Simulation summary

Formula, Case, Theory, Remark, Result
MoO₂* → MoO* + O* on Mo(111), -, r²SCAN+rVV10//rev-vdW-DF2, this method puts whole depositions too far uphill, ΔE of reaction with adsorbates at infinite separation 0.54 eV
CH₃CH₂C* → CH₃CHC* + H* on Ru(101̄5), -, RPBE//rev-vdW-DF2, not checked against measurements, ΔE of reaction with adsorbates at infinite separation -0.24 eV
"NH₂/NH-terminated amorphous Si₃N₄ (4.3 NH₂/nm², 4.3 NH/nm²)", "reaction C11H19O2* + H2 → Hthd + H* at a full inhibitor layer of 2,2,6,6-tetramethyl-3,5-heptanedione (enol) (bound by Hthd + NH2* → C11H19O2* + NH3; 1.7 per nm²), 1.16 nm² cell", HSE06-D3(BJ)//r²SCAN+rVV10, r2SCAN+rVV10 missed its lab check on layers' densities and losses; its edge-sharing tetrahedra may be unusually reactive; one patch of a glass that a learned potential made; the slab has a lower form, "ΔE, separated reactants → adsorbed products 0.26 eV; reaction energy between isolated reactants and isolated products 1.09 eV; product desorption energy 0.83 eV"
"Br atom transfer from adsorbed SiBrCl₃ to the Si-terminated TaSi₂(101̄2) surface, leaving SiCl₃*", -, optB88-vdW//rev-vdW-DF2, not checked against measurements, ΔE of reaction with adsorbates at infinite separation -1.12 eV
OH(a) → H(a) + O(a) on the Si-terminated (111) face of the C54 polymorph of TiSi₂, -, r²SCAN+rVV10//rev-vdW-DF2, not checked against measurements, ΔE of reaction with adsorbates at infinite separation -0.51 eV
the reaction SiF2I* → SiF2* + I* on Ni-terminated δ-Ni2Si(100) (axes b < a < c), -, optB88-vdW//rev-vdW-DF2, not checked against measurements; a bond is so stretched that an adsorbate may be little more than its pieces, ΔE of reaction with adsorbates at infinite separation -0.12 eV
"Cu (111), bare", "reaction [CH3S]* + Hf(NMe2)4 → NMe2* + [CH3S]Hf(NMe2)3 (Hf(NMe2)4 = tetrakis(dimethylamido)hafnium) at a full inhibitor layer of methanethiol (bound by MeSH → CH3S* + ½ H2; 6.1 per nm²), 1.48 nm² cell", rev-vdW-DF2//r²SCAN+rVV10, not checked against measurements; the separated products may be too high, reaction energy between isolated reactants and isolated products 1.47 eV
reaction TaCp(CO)4* → TaCp(CO)3* + CO* on Al-terminated Al3Ta(110), -, optB88-vdW//rev-vdW-DF2, this method puts whole depositions too far uphill, ΔE of reaction with adsorbates at infinite separation -1.07 eV
the reaction MoONCl* → MoOCl* + N* on Mo/N-terminated β-Mo2N(001), -, optB88-vdW//rev-vdW-DF2, this method puts whole depositions too far uphill, ΔE of reaction with adsorbates at infinite separation -0.24 eV
"Si(111) with a full layer of F, one on each top Si atom", "etch step (*Si)SiF3 + F2(g) → *SiF + SiF4(g) (F2 breaking the last Si-Si back bond; once the site has reacted with 2 F2), 1.15 nm² cell", RPBE//r²SCAN+rVV10, not checked against measurements; an adsorbed atom starts beneath the surface; other bonds change too; the product probably lies well above its usual form, ΔE (separated reactants → separated products) -6.98 eV
"clean Si(001)-2×1, strained by −1.5% in its plane", "reaction P (second layer) + Si (top layer) → P (top layer) + Si (second layer) (direct exchange between the top two layers; the two bonded atoms swap places directly, with no adatom or vacancy to help), 2.29 nm² cell", RPBE//r²SCAN+rVV10, not checked against measurements, energy of reaction -0.62 eV; ΔE_r (product at best site found) -0.67 eV
biaxially strained (−1.5%) clean Si(001)-(2×1), "reaction Al (second layer) + Si (top layer) → Al (top layer) + Si (second layer) (direct exchange between the top two layers; the two bonded atoms swap places directly, with no adatom or vacancy to help), 2.29 nm² cell", HSE06-D3(BJ)//r²SCAN+rVV10, not checked against measurements; its electronic state is in doubt; the reference surface relaxed to a lower form, energy of reaction -0.44 eV; ΔE_r (product at best site found) -0.60 eV